Calculated properties

Task: estimate the PET-OMAD-S (machine-learned potential) result for tetragonal CuIn2PSe2 (space group I-4m2, no. 119) (under an applied pressure of 8 GPa) (remark: without LO-TO splitting).
Answer: highest phonon wavenumber at q = 0 (without LO–TO splitting) 355 cm-1

Task: estimate the r2SCAN result for orthorhombic W-Co-Pt compound WCoPt (space group Imm2, no. 44) (+2% [010] uniaxial strain) (remark: without LO-TO splitting).
Answer: highest phonon wavenumber at q = 0 (without LO–TO splitting) 231 cm-1

Task: estimate the r2SCAN result for B19 TiPd (+2.4% biaxial strain in (100), no Poisson relaxation) (remark: without LO-TO splitting).
Answer: highest phonon wavenumber at q = 0 (without LO–TO splitting) 220 cm-1

Task: estimate the PET-MAD-S 1.6+D3(BJ) (machine-learned potential) result for tetragonal cesium gold bromide Cs3AuBr2 (space group I4/mmm, no. 139) (with the lattice vectors of Cs3AuI2) (remark: without LO-TO splitting).
Answer: highest phonon wavenumber at q = 0 (without LO–TO splitting) 68 cm-1

Q: What does HSE06 give for hexagonal zinc niobium boride ZnNb2B6 (space group P6/mmm, no. 191) (remark: without LO-TO splitting)?
A: The highest phonon wavenumber at q = 0 (without LO–TO splitting) is 891 cm-1.

Q: What does r2SCAN give for monoclinic aluminum orthotantalate (space group C2/c, no. 15) (remark: doubtful; without LO-TO splitting)?
A: The highest phonon wavenumber at q = 0 (without LO–TO splitting) is 836 cm-1.

Q: What does PBEsol give for orthorhombic Ba-Au-Sn compound Ba2Au2Sn (space group Immm, no. 71) (remark: without LO-TO splitting)?
A: The highest phonon wavenumber at q = 0 (without LO–TO splitting) is 108 cm-1.

Q: What does PBEsol give for rhombohedral Mg2Cd5STe6 (space group R3m, no. 160) (+1.2% (0001) biaxial strain) (remark: without LO-TO splitting)?
A: The highest phonon wavenumber at q = 0 (without LO–TO splitting) is 353 cm-1.

Task: estimate the SevenNet-0 (machine-learned potential) result for LaCr2Si2C (space group P4/mmm) (+1% uniaxial strain along [001], other dimensions held) (remark: without LO-TO splitting).
Answer: highest phonon wavenumber at q = 0 (without LO–TO splitting) 383 cm-1

Q: What does PBEsol give for rhombohedral NaSbSe2 (space group R-3m, no. 166) (remark: without LO-TO splitting)?
A: The highest phonon wavenumber at q = 0 (without LO–TO splitting) is 190 cm-1.

Task: estimate the PET-OMat-S (machine-learned potential) result for monoclinic ordered In2.5Ga0.5PBi2 (space group C2, no. 5) (with the lattice vectors of In5GaAs2Bi4) (remark: without LO-TO splitting).
Answer: highest phonon wavenumber at q = 0 (without LO–TO splitting) 266 cm-1

Task: estimate the LDA result for davemaoite (monocalcium silicate) (space group Pm-3m, no. 221) (+1% [001] uniaxial strain) (remark: without LO-TO splitting).
Answer: highest phonon wavenumber at q = 0 (without LO–TO splitting) 771 cm-1